Simulation summary

Calculations on an O atom (neighbours Ga at 1.84 Å (which has 3 O), Ga at 1.87 Å (4 O), Zn at 2.20 Å (5 O), Zn at 2.23 Å (5 O); 2.95 Å from the defect) at an O vacancy (charge +1; the missing O was bonded to 3 Ga; nearest metals Ga at 1.7 Å, Ga at 1.9 Å, Ga at 2.1 Å, Ga at 2.8 Å and Zn at 3.1 Å) in amorphous GaZnO_x (Ga/Zn = 5/1) with LAK on r2SCAN geometries (remark: not checked against measurements; a learned potential made the glass; this form is never the stable one in HSE06) yield a ¹⁷O isotropic hyperfine coupling constant of -38.7 MHz, a smallest-magnitude ¹⁷O A-tensor principal component of -27.3 MHz, a ¹⁷O hyperfine coupling Ayy (intermediate-magnitude principal value) of -27.6 MHz and a ¹⁷O hyperfine principal value (largest in magnitude) of -61.3 MHz.
With r2SCAN ΔSCF on r2SCAN+rVV10 geometries, we obtain for an N atom (bonded to N, and to Al and 2 Ni of the surface) of intact adsorbed N2O on NiAl(110) (clean surface) (coverage 1.08 per nm²) (remark: not checked against measurements; at best metastable, as a reacted form is lower) a N 1s binding energy shift relative to N bonded to N in gas-phase N2O, after adding the work function of the adsorbate-free surface of -5.64 eV, an initial-state component of the N 1s binding-energy shift with respect to N bonded to one other N in the free N2O molecule (vacuum-referenced by adding the adsorbate-free surface's work function) of -0.57 eV and a N 1s binding-energy shift due to final-state effects (relative to N bonded to N in N2O gas, with the adsorbate-free surface's work function added) of -5.07 eV.
With ωB97M-V//ωB97X-D3(BJ), we obtain for gaseous Ga(SH)3 (name: tris(sulfanyl)gallium) (remark: not checked against measurements) a vertical ionization potential of 9.95 eV, an adiabatic ionisation potential (AIP) of 9.43 eV, an adiabatic electron affinity EA_ad of 1.04 eV and an anion VDE of 2.18 eV.
With harmonic transition-state theory on optB88-vdW//rev-vdW-DF2, we obtain for the reaction Mo(Cp)* + O* → Mo(cyclo[CCHCHCHCH])* + OH* on Mo(111) (remark: the same calculation in rev-vdW-DF2 missed its lab check on barriers) a log₁₀(k1/s⁻¹), forward step, per site with θ = 1 for each adsorbed reactant, T = 200 °C of -1.6, a log₁₀(k1/s⁻¹), forward step, per site with θ = 1 for each adsorbed reactant, T = 300 °C of 0.9, a log₁₀(k1/s⁻¹), forward step, per site with θ = 1 for each adsorbed reactant, T = 400 °C of 2.6 and a log₁₀(k_−1/s⁻¹), reverse step, per site with θ = 1 for each reacting adsorbate, T = 300 °C of 8.5.
Calculations on an O atom (bonded to 1 Ga and 3 Zn; to 1 Ga and 2 Zn without the defect; 3.55 Å from the defect) at an O vacancy holding one H (charge +1; as H on metal; the missing O was bonded to 1 Ga and 2 Zn; nearest metals Ga at 1.7 Å, Zn at 1.8 Å, Zn at 2.4 Å, Zn at 3.3 Å and Zn at 3.4 Å) in low-density a-InGaZnO4 model with ρ = 5.53 g·cm⁻³ with r2SCAN (remark: such values missed their lab check; a learned potential made the glass) yield a ¹⁷O QCC (C_Q) of 4.23 MHz and a ηQ of 0.46.
With PBE0-D3(BJ)/SMD//B3LYP-D4, we obtain for the reaction of Si(OSiH3)2Cl–OSiH3 (model compound for SiO2) with HF and the H3O⁺ ion that cleaves the Si–O linkage in water (3 further explicit waters, etchant at 1 mol/L, its parts already together, associative path) (remark: this method missed its lab check; the change with temperature is unreliable) a decadic logarithm of the Eyring–Polanyi rate per bond in s⁻¹ at 80 °C with the pre-formed etchant complex at 1 mol dm⁻³ of -0.3.
With HSE06, we obtain for an As_Al center in α-alumina in R-3c (charge -1, spin 1/2, about C3 symmetry, nucleus: Al with 6 O at 1.79 to 1.99 Å, 3.94 Å from the atom with the most spin, mean of 3 alike) (remark: the isotropic part lacks core polarization) an isotropic ²⁷Al HFCC of 1.83 MHz and a b(²⁷Al) = (A∥ − A_iso)/2 of 0.39 MHz.
With r2SCAN, we obtain for the Na_Mg–V_Mg complex in magnesium oxide (MgO) in Fm-3m (in its lowest form at each charge) (remark: the supercell may bias an open shell's anisotropy; not checked against measurements) a lowest principal elastic dipole moment at charge 0 (positive sign: defect expands the lattice) of 3.0 eV, an intermediate principal elastic dipole component, charge 0 (sign convention: positive = expansive) of 6.2 eV and a P1 in the 0 charge state (elastic dipole principal values ordered P1 ≥ P2 ≥ P3, positive for dilatation of the crystal) of 8.6 eV.
Calculations on an adlayer of NO on Si-terminated NiSi2(111) (1.15 nm² cell) with rev-vdW-DF2 (remark: the surface itself rearranges; at best metastable in rev-vdW-DF2) yield a work function at an adsorbate density of 7.8 nm⁻² of 5.52 eV, an average net Bader charge on each adsorbate at 7.8 nm^-2 of -2.17 e, a work function at an adsorbate density of 8.7 nm⁻² of 5.85 eV and an average net Bader charge on each adsorbate at 8.7 nm^-2 of -2.10 e.
Calculations on the product complex of the gas-phase ligand exchange Rh(acac)3 + BH3 → RhH(acac)2 + BH2OC(CH3)(CHC(CH3)(O)) (singlet; acac: acetylacetonate) with r2SCAN-D4//ωB97X-D3(BJ) (remark: not checked against measurements) yield an enthalpy relative to the separated reactants at 298 K of -140.6 kJ mol⁻¹.
With scalar-relativistic r2SCAN, we obtain for a neutral C atom interacting with a neutral Na atom in vacuum (lowest electronic state found, positive if the Na end is positive) a μ(R = 1.3 Å) of 5.81 D, a μ(R = 1.4 Å) of 3.80 D, a μ(R = 1.5 Å) of 4.94 D, a μ(R = 1.6 Å) of 5.60 D, a μ(R = 1.8 Å) of 6.35 D and a μ(R = 2 Å) of 6.94 D.
With rev-vdW-DF2//r2SCAN+rVV10, we obtain for the etch step (*Ge)GeF3 + HF(g) → *GeH + GeF4(g) (HF breaking the last Ge-Ge back bond; once the site has reacted with 2 F2) on (2×1)-reconstructed Ge(100) surface with each dimer atom capped by a single F (1.28 nm² cell) (remark: r2SCAN+rVV10 missed its lab check on barriers; a higher saddle may lie on the way) an activation energy from the adsorbed state of 1.95 eV and a ΔETS vs. isolated reactants of 1.40 eV.